Simulation summary

ordered Ga₀.₅Al₀.₅N in R3m, substitutional O impurity at the N site (O_N) (next to 1 Al and 3 Ga), substitution level 1/16 / PBEsol+D3 (remark: doubtful: it includes the strain energy of another functional's geometry) / energy of substitution: -0.90 eV
SrSc4Zn5 in P4/mmm, (110) surface, 7.2 Å film / DFT-HSE06 / computed band-gap energy: 0.00 eV
BaYPt₂P₂ in P3̄m1, (112̄0) facet, t_film = 6.2 Å / DFT-r2SCAN / average nearest-neighbor distance: 2.607 Å / slab thickness between the outermost nuclei: 4.639 Å / minimum nearest-neighbour distance: 2.342 Å
YMnGe in P4/nmm, (1 0 0) facet, t_film = 11.8 Å / MACE-MPA-0 (machine-learned potential) / surface energy per unit area: 1.24 J/m2
Ir₂RhPt in P4/mmm, neutral Pt-on-Ir antisite (Pt_Ir), 32-atom cell, chemical potentials of the pure elements / MACE-MPA-0 (machine-learned potential) / defect formation energy: -0.12 eV
FeIr₂Pt in I4̄m2, substitutional Co impurity at the Fe site (Co_Fe), substitution level 1/8 / DFT-PBEsol / energy of substitution: 0.31 eV
CsAuF₆ in R3̄, (112̄0) facet, t_film = 11.9 Å / DFT-HSE06 / E_vac − E_VBM: 10.36 eV
LaYSbTe in R3m / DFT-r2SCAN / near-Fermi-level density of states (DOS, window half-width ≈ 0.4 eV): 0.438 states/eV per atom